Computed values

the gas-phase protolysis MoO2F2 + CH3OH → MoO2(CH3O)F + HF | r2SCAN-D4//ωB97X-D3(BJ) (remark: the same calculation in ωB97M-V missed its lab check on activation energies; the saddle lies below the separated products) | enthalpy of activation at 298 K (singlet pathway, from separated reactants): -2.4 kJ mol⁻¹
gas-phase reaction CH3CH2I → C2H4 + HI | RPBE//PBE0-D3(BJ) (remark: the same calculation in ωB97M-V missed its lab check on main-group barriers) | single-step activation enthalpy at 298 K: 185.6 kJ mol⁻¹
gas-phase reaction HfCp2Cl2 + HF → HfCpFCl2 + CpH | PBE0-D3(BJ) (remark: not checked against measurements; the barrier from the reactants' complex may be much higher) | enthalpy of activation, ΔH‡, at T = 298 K for a single step, with separated reactants as the zero of enthalpy: 80.2 kJ mol⁻¹ | S(TS) − ΣS(separated reactants) at 298 K and 1 bar, one step: -147 J/(mol K)
O-atom transfer MoOCl4(g) + CO(g) → MoCl4(g) + CO2(g) | CCSD(T)//ωB97X-D3(BJ) (remark: the same calculation in ωB97M-V missed its lab check on activation energies; a far lower saddle may exist; its basis overbinds saddles with such heavy atoms, so the barrier is probably too low) | enthalpy of activation at 298 K (singlet pathway, from separated reactants): 164.5 kJ mol⁻¹
gas-phase reaction Cu(dmap)2 → Cu(CH3N(CH2)CH2CH(CH3)O) + Hdmap, Hdmap: 1-dimethylamino-2-propanol, dmap: 1-dimethylamino-2-propoxide | RPBE//PBE0-D3(BJ) (remark: the same calculation in ωB97M-V missed its lab check on main-group barriers) | single-step activation enthalpy at 298 K: 166.7 kJ mol⁻¹
the gas-phase reaction Co(acac)3 + NH3 → Co(NH2)(acac)2 + Hacac, acac: acetylacetonato | r2SCAN-D4//PBE0-D3(BJ) (remark: not checked against measurements; the saddle lies below the separated products; the products need a change of spin; a lower saddle may have been missed; the barrier from the reactants' complex may be much higher) | enthalpy of activation, ΔH‡, at T = 298 K for a single step, with separated reactants as the zero of enthalpy: 122.2 kJ mol⁻¹
gas-phase reaction PtCl2(CO)2 + HCOOH → Pt(HCOO)Cl(CO)2 + HCl | PW6B95-D3(BJ)//ωB97X-D3(BJ) (remark: the same calculation in ωB97M-V missed its lab check on activation energies) | enthalpy of activation at 298 K (singlet pathway, from separated reactants): 42.7 kJ mol⁻¹
gas-phase reaction Hf(CH3)2Cp2 + Si(OH)(NH2)3 → Hf(OSi(NH2)3)(CH3)2Cp + CpH, second reactant: a molecular model of a silanol on nitride; surface modeled: silicon nitride | r2SCAN-D4//ωB97X-D3(BJ) (remark: not checked against measurements; part of the path wasn't followed, so the barrier may be higher) | enthalpy of activation at 298 K (singlet pathway, from separated reactants): 45.5 kJ mol⁻¹